With PET-OMAD-S (machine-learned potential), we obtain for Na4Mg3ZnAs4 (I-42m) a volume of 22 Å³/atom.